DFT results

| crystal | symmetry | case | method | remark | result |
|---|---|---|---|---|---|
| Ta10CuPd | P-1 | - | EAM (force field) | - | V/N 18 Å3/atom |
| barium zincate | Cmcm | - | SevenNet-0 (machine-learned potential) | - | heat of formation -2.0 eV atom⁻¹ |
| Fe | - | (0001) film, about 8 Å thick, with In for the outermost Fe | AM05 | - | E_vac − EF 2.6 eV |
| VCrMoMn3 | I4/mmm | - | SevenNet-l3i5 (machine-learned potential) | - | V/N 12 Å3/atom |
| Nb2Cr6Sn | Immm | - | r²SCAN | doubtful: the reference from which the result counts may be unsound | heat of formation 0.3 eV atom⁻¹ |
| Ta2Ir2AlSb | I-42d | (110) surface, 8.6 Å film | r2SCAN+D3(BJ)-ATM | - | E_vac − EF 4.4 eV |
| MgCu2SiSe4 | Pmn21 | Pb substituting for Si, 1 in 4 | HSE | - | substitution energy E_sub 1.3 eV |
| KB2TaO6 | Pmn21 | - | HSE | - | calculated maximum gap around the Fermi energy 5.290 eV; calculated gap between the highest occupied and lowest unoccupied levels 5.290 eV |
| FrPbF3 | R3c | Sn substituting for Pb, 1 in 6 | HSE | - | substitution energy E_sub 0.3 eV |
| Cu3SbS4 | P-43m | As substituting for S, 6.25% As | r²SCAN | - | DOS within ~0.4 eV of EF 0.359 states/eV per atom |
| Y5AgZn2 | Fmmm | aluminum on the zinc site, 1/8 substitution | r²SCAN | - | substitution energy E_sub -0.2 eV |
| WCo4Al | P-3m1 | - | WC | - | DOS within ~0.4 eV of EF 1.295 states/eV per atom; spin polarization around the Fermi energy -26.96 %; largest atomic spin magnetic moment 1.361 Bohr magnetons |
| WPt3Ni(010) surface | C2/c | slab thickness = 13.7 Å | r²SCAN | - | mean nearest-neighbour distance 2.647 angstrom; slab thickness between the outermost nuclei 12.21 angstrom; closest atom–atom distance 2.618 angstrom |
| TiCo2Ni3Al4 | P4mm | - | HSE | - | DOS within ~0.4 eV of EF 0.390 states/eV per atom |
| CuInSTe | Cc | bromine on the tellurium site, 1/8 substitution | r²SCAN | - | cell length a 8.302 angstrom; lattice parameter b 8.339 angstrom; lattice constant c 7.184 angstrom; average distance from the impurity site to the 4 nearest atoms 2.872 angstrom; atomic volume change ΔΩ/Ω0 0.671 % |
| LaCu2P2(10-11) surface | P-3m1 | slab thickness = 12.1 Å | rMS-RPBEl | - | calculated energy gap 0.0 eV |
| Y2Sc4O9 | Cm | La substituting for Sc (site 3 of 4), 1 in 8 | DD-r2SCANH | - | calculated maximum gap around the Fermi energy 6.265 eV; calculated gap between the highest occupied and lowest unoccupied levels 6.265 eV |
| PdZrMoSe6 | Cm | neutral Se vacancy (site 1 of 6), 27-atom cell, from the pure elements | PET-MAD-S 1.6 (machine-learned potential) | doubtful: it includes the strain energy of another functional's geometry | formation energy E_f 0.9 eV |
| 3R-molybdenum disulfide | R3m | rhodium on the molybdenum site, 14.3% Rh-doped | r2SCAN+rVV10 | doubtful: the moment doesn't fit the electron count, so bands are partly filled on this k-mesh | calculated gap between the highest occupied and lowest unoccupied levels 0.000 eV |
| LaRuNAs | P4/nmm | neutral N vacancy, 32-atom cell | GGA-PBEsol | - | DOS within ~0.4 eV of EF 0.487 states/eV per atom |
| TiNi2ZnAl4 | I4/mmm | - | r²SCAN | - | DOS within ~0.4 eV of EF 0.404 states/eV per atom |
| Ge2Si | P31m | manganese on the silicon site, 1/12 substitution | HSE | - | largest atomic spin magnetic moment 3.842 Bohr magnetons |
| PbSnSSe | Cm | - | HSE | - | calculated maximum gap around the Fermi energy 1.224 eV; calculated gap between the highest occupied and lowest unoccupied levels 1.224 eV |
| ZrMnGe | - | (001)-oriented film, film thickness ~14 Å, plane indexed on the ordered lattice, Hf replacing the outermost Zr atoms | HSEsol | - | calculated energy gap 0.0 eV |
| FePt3Ga | C2/c | (100) surface, 8.7 Å film | HISS | - | magnetization M 0.8 μ_B/atom |
| AlB2PAs2(100) surface | Imm2 | slab thickness = 7.0 Å | SCAN | - | valence band maximum below the vacuum level 5.7 eV |
| LiFeCl4 | I-4 | - | HSE | - | calculated energy gap 3.5 eV |
| Ag2CdSnS3Se | Cm | Zn substituting for Ag, 1 in 8 | HSE | doubtful | calculated maximum gap around the Fermi energy 0.948 eV |
| LiAgMoO4(100) surface | I-4 | slab thickness = 12.6 Å | r2SCAN+rVV10 | - | calculated energy gap 3.1 eV |
| Mg6CuGa2 | P-62m | - | r²SCAN | - | DOS within ~0.4 eV of EF 0.342 states/eV per atom |
| ZrGaAl2 | I4/mmm | neutral Ga-on-Al antisite, 36-atom cell, from the pure elements | PET-OMAD-S (machine-learned potential) | - | formation energy E_f -0.1 eV |
| YScIn2N4(110) surface | P4mm | slab thickness = 11.7 Å | LDA | - | CBM depth below vacuum 3.5 eV |